LDA gives Ti2GeSi2 (Immm) (constrained to the Ti2PtSi2 lattice) a density of states within about 0.2 eV of the Fermi level of 0.683 states/eV per atom.

GGA-PBEsol gives La2PdSi (Amm2) a density of states within about 0.2 eV of the Fermi level of 0.799 states/eV per atom, a mean Fermi velocity of 2.285 10⁵ m/s, a shear modulus (Hill average) of 19.51 GPa, a Young's modulus (Hill average) of 53.12 GPa, a Drude plasma energy (mean over directions) of 2.043 eV and a resistivity times mean free path, ρλ (mean over directions) of 30.99 10⁻¹⁶ Ω m².

optPBE-vdW predicts that CaPdCu (Imma) has a density of states within about 0.2 eV of the Fermi level of 0.304 states/eV per atom.

optB88-vdW gives ordered Zr0.5Ti0.5Te2 (P2/m) (at 1.5 gigapascals) a density of states within about 0.2 eV of the Fermi level of 0.380 states/eV per atom.

LDA gives NiCuAs (P4/nmm) a density of states within about 0.2 eV of the Fermi level of 0.656 states/eV per atom.

optPBE-vdW gives AuCu (R-3m) a density of states within about 0.2 eV of the Fermi level of 0.312 states/eV per atom, a mean Fermi velocity of 11.11 10⁵ m/s, a Drude plasma energy (mean over directions) of 8.340 eV, a Drude plasma energy (in the basal plane) of 8.397 eV, a Drude plasma energy (along c) of 8.225 eV and a resistivity times mean free path, ρλ (mean over directions) of 8.271 10⁻¹⁶ Ω m².

HSEsol+SOC gives Co2AlGe2 (P-3m1) (+1% equibiaxial strain in (0001)) a density of states within about 0.2 eV of the Fermi level of 0.261 states/eV per atom, an energy relative to the unstrained cell of 2.183 meV/atom and a mean in-plane stress, positive in tension of 2.545 GPa.

HSE06 gives Pt2NiGa (P4/mmm) (remark: doubtful: the run may have ended in a false, metastable or unconverged electronic or spin state) a density of states within about 0.2 eV of the Fermi level of 0.273 states/eV per atom, a spin polarisation near the Fermi level of -42.50 %, an elastic constant C11 of 222.4 GPa, an elastic constant C12 of 248.4 GPa, an elastic constant C13 of 155.7 GPa and an elastic constant C33 of 301.8 GPa.

LAK predicts that LaAgCuAl3 (P-6m2) has a density of states within about 0.2 eV of the Fermi level of 0.264 states/eV per atom.

GAM predicts that Rh3Ir (Pm-3m) (uniaxially strained by -3% along [001]) has a density of states within about 0.2 eV of the Fermi level of 1.457 states/eV per atom, a mean Fermi velocity of 4.430 10⁵ m/s, an energy relative to the unstrained cell of 12.86 meV/atom and a uniaxial stress, positive in tension of -9.050 GPa.

r²SCAN gives SrZrAu2 (P4/mmm) (constrained to the SrZrPt2 lattice) a density of states within about 0.2 eV of the Fermi level of 0.840 states/eV per atom, a mean Fermi velocity of 3.828 10⁵ m/s, a Drude plasma energy (mean over directions) of 4.635 eV, a Drude plasma energy (in the basal plane) of 5.367 eV, a Drude plasma energy (along c) of 2.615 eV and a resistivity times mean free path, ρλ (mean over directions) of 11.50 10⁻¹⁶ Ω m².

HSE06 predicts that Ta2CN (P3m1) (-3% biaxial strain in the (0001) plane) has a density of states within about 0.2 eV of the Fermi level of 0.439 states/eV per atom, a mean Fermi velocity of 4.513 10⁵ m/s, an energy relative to the unstrained cell of 26.26 meV/atom and a mean in-plane stress, positive in tension of -10.86 GPa.

LDA predicts that Au2Cu2SnIn (I4mm) has a density of states within about 0.2 eV of the Fermi level of 0.295 states/eV per atom.

HSE06 gives ordered Ba0.75Ca0.25 (P-6m2) a density of states within about 0.2 eV of the Fermi level of 1.208 states/eV per atom.

LDA gives Ta4W3 (P6/mmm) a density of states within about 0.2 eV of the Fermi level of 0.812 states/eV per atom.

HSE06 predicts that Nb3CoAl3Ge2 (P-62m) has a density of states within about 0.2 eV of the Fermi level of 0.237 states/eV per atom.

LDA predicts that ordered GaP0.25Sb0.75 (Cm) (-1.6% equibiaxial strain in (001)) has a density of states within about 0.2 eV of the Fermi level of 0.034 states/eV per atom.

HSEsol+SOC gives Sc2Ti3N4 (P-3m1) (constrained to the Sc2Hf3N4 lattice) (remark: doubtful) a density of states within about 0.2 eV of the Fermi level of 0.335 states/eV per atom.

LDA gives FeCoNi2 (P4/mmm) (-1% biaxial strain in the (001) plane) a density of states within about 0.2 eV of the Fermi level of 0.806 states/eV per atom, a mean Fermi velocity of 3.159 10⁵ m/s, a spin polarisation near the Fermi level of -32.45 %, a largest spin moment on one atom of 2.485 μB, an energy relative to the unstrained cell of 2.500 meV/atom and a mean in-plane stress, positive in tension of -4.029 GPa.

rVV10 predicts that Hf3S3Se2Te (P3m1) (+2.25% biaxial strain in (0001), no Poisson relaxation) has a density of states within about 0.2 eV of the Fermi level of 0.186 states/eV per atom, an energy relative to the unstrained cell of 10.38 meV/atom and a mean in-plane stress, positive in tension of 2.871 GPa.

HSE06 gives Sb3Al2AsN2P2 (Cm) a density of states within about 0.2 eV of the Fermi level of 0.063 states/eV per atom.

LDA gives Heusler MnFe2Si (+1.6% biaxial strain in (110), no Poisson relaxation) a density of states within about 0.2 eV of the Fermi level of 1.019 states/eV per atom, a mean Fermi velocity of 1.319 10⁵ m/s, a spin polarisation near the Fermi level of 96.44 % and a largest spin moment on one atom of 2.349 μB.

GGA-PBEsol gives ScInBiO2 (I4mm) (+2.4% biaxial strain in the (001) plane) a density of states within about 0.2 eV of the Fermi level of 0.234 states/eV per atom, an energy relative to the unstrained cell of 11.40 meV/atom and a mean in-plane stress, positive in tension of 4.067 GPa.

BEEF-vdW predicts that MgZr4Cu (P4/mmm) has a density of states within about 0.2 eV of the Fermi level of 0.825 states/eV per atom.

r²SCAN gives Fe3AlNi2 (P3m1) a density of states within about 0.2 eV of the Fermi level of 0.896 states/eV per atom, a spin polarisation near the Fermi level of -63.62 % and a largest spin moment on one atom of 2.970 μB.

r²SCAN+rVV10 predicts that NiPS (P3m1) has a density of states within about 0.2 eV of the Fermi level of 0.357 states/eV per atom and a mean Fermi velocity of 6.678 10⁵ m/s.

r²SCAN predicts that WC-type MoN (P-6m2) (+2.4% shear strain between [11-20] and [0001]) has a density of states within about 0.2 eV of the Fermi level of 0.539 states/eV per atom, a mean Fermi velocity of 6.295 10⁵ m/s, an energy relative to the unstrained cell of 2.030 meV/atom and a shear stress of 2.864 GPa.

PBEsol+SOC predicts that VGa (Cmcm) (on the lattice of TaGa) has a density of states within about 0.2 eV of the Fermi level of 0.544 states/eV per atom.

GGA-PBEsol predicts that NdOs2Al2B (P4/mmm) (remark: doubtful) has a density of states within about 0.2 eV of the Fermi level of 1.589 states/eV per atom and a largest spin moment on one atom of 3.156 μB.

rMS-RPBEl gives Pb2IrRhN2 (Pmmm) a density of states within about 0.2 eV of the Fermi level of 0.363 states/eV per atom.

GGA-PBEsol gives HfPt2Si2 (I4/mmm) a density of states within about 0.2 eV of the Fermi level of 0.612 states/eV per atom.

LDA gives Hf4SiC2P (P-6m2) a density of states within about 0.2 eV of the Fermi level of 0.329 states/eV per atom.